[PET-OMat-S (machine-learned potential)] Li2Y (Fd-3m): bulk modulus B = 22 GPa
[SevenNet-l3i5 (machine-learned potential)] ZrNbN₂ (P-6): bulk modulus B = 258 GPa
[DFT (PBEsol)] PbSnO3 (Pm-3m), on the lattice of PbTiO3: bulk modulus B = 272 GPa
[PET-OMat-S (machine-learned potential)] LaSbTi₂O₆ (R3): bulk modulus B = 102 GPa